According to DFT-HSE06, BaMoPO6 (P312, trigonal) (remark: not the ground state) has a lowest optical phonon at the zone centre (negative if imaginary) of 92.26 cm⁻¹.

At the WC level, CaSr3S4 (P4/mmm) (remark: doubtful: it includes the strain energy of another functional's geometry) shows an energy of formation of -2.33 eV/atom.